| Formula | Case | Method | Remark | Thermochemical threshold energy at 0 K [eV] |
|---|---|---|---|---|
| gas-phase dissociative ionization e⁻ + NHtBu → (CH3)2CNH + CH3⁺ + 2 e⁻ | parent molecule: tert-butylaminyl radical | r2SCAN-D4//ωB97X-D3(BJ) | not checked against measurements | 10.72 |
| gas-phase dissociative ionization e⁻ + CuCl(py) → Cu(py)⁺ + Cl + 2 e⁻ | py: pyridine | r2SCAN-D4//ωB97X-D3(BJ) | not checked against measurements | 10.80 |
| ionizing collision of an electron with a free PFBr molecule producing PF + Br⁺ + 2e | - | r2SCAN-D4//ωB97X-D3(BJ) | not checked against measurements | 14.79 |
| gas-phase ion-pair formation e⁻ + RhMeCl2 → RhCl2⁻ + CH3⁺ + e⁻ | - | PBE0-D3(BJ)//ωB97X-D3(BJ) | not checked against measurements; a ground state's spin is unsure | 8.76 |